Computed values

crystal  symmetry  case  theory  defect formation energy [eV]
La2YSn  P4/mmm  neutral Y vacancy, 32-atom cell, from the pure elements  PBEsol  1.27